Computed values

DFT-PBEsol gives CsRbAg<sub>2</sub>S<sub>6</sub> (space group C2, No. 5) a volume of 26.4 Å^3/atom.

DFT-PBEsol gives LaPdSiGe (space group Amm2, No. 38) a volume of 19.9 Å^3/atom.